DFT results

| compound | space group | functional | result |
|---|---|---|---|
| SnKCsS3 | C2/m | r2SCAN+rVV10 | average volume of cesium atoms by Bader partitioning 39.1 Å^3; average volume of potassium atoms by Bader partitioning 22.5 Å^3; average volume of tin atoms by Bader partitioning 18.7 Å^3; average volume of sulfur atoms by Bader partitioning 38.0 Å^3 |
| NaCmTe2 | R-3m | r2SCAN+rVV10 | average volume of sodium atoms by Bader partitioning 10.1 Å^3; mean atomic basin volume of curium from Bader analysis 22.0 Å^3; average volume of tellurium atoms by Bader partitioning 48.2 Å^3 |
| Pd9Cr2Mg | P4/mmm | r²SCAN | average volume of magnesium atoms by Bader partitioning 5.4 Å^3; average volume of chromium atoms by Bader partitioning 10.7 Å^3; average volume of palladium atoms by Bader partitioning 16.9 Å^3 |
| β-Dy2B4O9 | - | r²SCAN | average volume of dysprosium atoms by Bader partitioning 12.8 Å^3; average volume of boron atoms by Bader partitioning 1.2 Å^3; average volume of oxygen atoms by Bader partitioning 11.8 Å^3 |
| Rh3Tb2Ge5 | Ibam | r²SCAN | average volume of terbium atoms by Bader partitioning 16.9 Å^3; average volume of rhodium atoms by Bader partitioning 19.3 Å^3; average volume of germanium atoms by Bader partitioning 17.1 Å^3 |
| Au3PdSc4 | Pmmm | r²SCAN | average volume of scandium atoms by Bader partitioning 11.0 Å^3; average volume of palladium atoms by Bader partitioning 25.4 Å^3; average volume of gold atoms by Bader partitioning 27.6 Å^3 |
| Nb3CS3 | P2_1/m | r²SCAN | average volume of niobium atoms by Bader partitioning 12.3 Å^3; average volume of carbon atoms by Bader partitioning 11.7 Å^3; average volume of sulfur atoms by Bader partitioning 22.0 Å^3 |
| AuSc | Pm-3m | r²SCAN | average volume of scandium atoms by Bader partitioning 11.0 Å^3; average volume of gold atoms by Bader partitioning 27.8 Å^3 |
| AlZnLa | Ima2 | r²SCAN | average volume of lanthanum atoms by Bader partitioning 24.5 Å^3; average volume of zinc atoms by Bader partitioning 22.2 Å^3; average volume of aluminum atoms by Bader partitioning 22.5 Å^3 |
| C18H16N4Pt | C2/c | r2SCAN+rVV10 | average volume of nitrogen atoms by Bader partitioning 17.9 Å^3; average volume of hydrogen atoms by Bader partitioning 6.3 Å^3; average volume of platinum atoms by Bader partitioning 16.5 Å^3; average volume of carbon atoms by Bader partitioning 10.0 Å^3 |
| Pt6YB2 | P6/mmm | r²SCAN | average volume of yttrium atoms by Bader partitioning 14.8 Å^3; average volume of platinum atoms by Bader partitioning 20.1 Å^3; average volume of boron atoms by Bader partitioning 5.8 Å^3 |
| RhZr2 | Pnma | r²SCAN | average volume of zirconium atoms by Bader partitioning 16.2 Å^3; average volume of rhodium atoms by Bader partitioning 28.4 Å^3 |
| C9H13NO5 | P-1 | r2SCAN+rVV10 | average volume of carbon atoms by Bader partitioning 8.0 Å^3; average volume of hydrogen atoms by Bader partitioning 6.2 Å^3; average volume of oxygen atoms by Bader partitioning 14.8 Å^3; average volume of nitrogen atoms by Bader partitioning 10.1 Å^3 |
| Au2RhLa6 | P2_1/c | r²SCAN | average volume of lanthanum atoms by Bader partitioning 30.7 Å^3; average volume of rhodium atoms by Bader partitioning 29.6 Å^3; average volume of gold atoms by Bader partitioning 38.5 Å^3 |
| Mo5V4Ti | P4/mmm | r²SCAN | average volume of titanium atoms by Bader partitioning 10.3 Å^3; average volume of vanadium atoms by Bader partitioning 10.8 Å^3; average volume of molybdenum atoms by Bader partitioning 18.4 Å^3 |
| Ce2Np2S7 | Imm2 | r²SCAN | average volume of cerium atoms by Bader partitioning 18.9 Å^3; average volume of neptunium atoms by Bader partitioning 19.2 Å^3; average volume of sulfur atoms by Bader partitioning 24.4 Å^3 |